At the r2SCAN level, tetragonal LiTiPd6 (#123) shows a compression modulus of 154 GPa.
According to r2SCAN, Sr2FeO4 (I4/mmm) has a compression modulus of 125 GPa.
At the r2SCAN level, Be2GeSiN4 (I-4) shows a compression modulus of 223 GPa.
At the r2SCAN level, trigonal Hf2S (#164) shows a compression modulus of 139 GPa.
At the r2SCAN+rVV10 level, rhombohedral Mg3Ga2Se6 (#146) shows a compression modulus of 37 GPa.
According to r2SCAN, hexagonal SrGa5 (#191) has a compression modulus of 48 GPa.
At the r2SCAN level, monoclinic Na6Ge2S7 (#15) shows a compression modulus of 26 GPa.
According to r2SCAN, trigonal CuZr4S8 (#156) has a compression modulus of 47 GPa.